| Formula | Symmetry | Case | Method | Remark | Result |
|---|---|---|---|---|---|
| trigonal ordered Hg0.5Zn0.5Se | No. 156 | (0001) biaxial strain, ε = -1% | r2SCAN meta-GGA | - | strain energy 1.492 meV per atom; mean in-plane stress σ_∥ (positive = tensile) -0.918 GPa |
| zinc-blende GaAs | - | (001) biaxial strain, ε = -2% | rev-vdW-DF2 | - | strain energy 6.631 meV per atom; mean in-plane stress σ_∥ (positive = tensile) -2.323 GPa |
| rhombohedral ordered CdSe0.2Te0.8 | No. 160 | (0001) biaxial strain, ε = +1.6% | MACE-MPA-0 (machine-learned potential) | - | strain energy 3.527 meV per atom; mean in-plane stress σ_∥ (positive = tensile) 0.980 GPa |
| tetragonal Ga3AsSb2 | No. 119 | uniaxial strain ε = +1.2% along [001] | MACE-MPA-0+D3(BJ) (machine-learned potential) | - | strain energy 0.517 meV per atom; uniaxial tensile stress (negative in compression) 0.527 GPa |
| cubic Pb2FeTaO6 | No. 225 | uniaxial strain ε = +2% along [111] | SevenNet-l3i5 (machine-learned potential) | not the ground state | strain energy 3.231 meV per atom; uniaxial tensile stress (negative in compression) 3.924 GPa |
| monoclinic ordered SnS1.25Se0.75 | No. 8 | uniaxial strain ε = -1.5% along [010] | PET-OMAD-S+D3(BJ) (machine-learned potential) | - | strain energy 1.592 meV per atom; uniaxial tensile stress (negative in compression) -1.567 GPa |
| rhombohedral Sb2Se2Te | No. 160 | (0001) biaxial strain, ε = -1% | PBE+D3 | - | strain energy 1.539 meV per atom; mean in-plane stress σ_∥ (positive = tensile) -0.853 GPa |
| rhombohedral Ti2Ru4PtAl3 | No. 160 | uniaxial ε_[0001] = +3%, ε_⊥ = 0 | PET-OMat-S (machine-learned potential) | - | strain energy 12.18 meV per atom; uniaxial tensile stress (negative in compression) 8.858 GPa |
| tetragonal Na3PaF8 | No. 139 | uniaxial ε_[001] = +2.4%, ε_⊥ = 0 | DFT (PBEsol) | - | strain energy 2.098 meV per atom; uniaxial tensile stress (negative in compression) 2.021 GPa |
| YScTa2O8 | P2 | -0.8% uniaxial strain along [010] | MACE-MPA-0 (machine-learned potential) | - | strain energy 0.291 meV per atom; uniaxial tensile stress (negative in compression) -0.920 GPa |
| orthorhombic Cs2CuNbSe4 | No. 70 | uniaxial strain ε = +1.5% along [001] | DFT (PBEsol) | - | strain energy 0.347 meV per atom; uniaxial tensile stress (negative in compression) 0.264 GPa |
| trigonal ScAl2N3 | No. 156 | (0001) biaxial strain, ε = +2% | PET-OMat-S (machine-learned potential) | - | strain energy 10.40 meV per atom; mean in-plane stress σ_∥ (positive = tensile) 6.705 GPa |
| trigonal TaNbC | No. 156 | (11-20) biaxial strain, ε = +1.5% | SevenNet-l3i5 (machine-learned potential) | - | strain energy 8.144 meV per atom; mean in-plane stress σ_∥ (positive = tensile) 6.027 GPa |
| rhombohedral ordered Ge0.4Si0.6 | No. 160 | (0001) biaxial strain, ε = +2.4% | MACE-MPA-0 (machine-learned potential) | - | strain energy 13.22 meV per atom; mean in-plane stress σ_∥ (positive = tensile) 3.921 GPa |
| LiSbO2 | Pmma | +3% biaxial strain in the (001) plane | DFT (PBE) | doubtful | strain energy 13.03 meV per atom |
| trigonal FeCoNi | No. 156 | uniaxial ε_[0001] = +2%, ε_⊥ = 0 | MEAM (force field) | - | strain energy 4.520 meV per atom; uniaxial tensile stress (negative in compression) 6.260 GPa |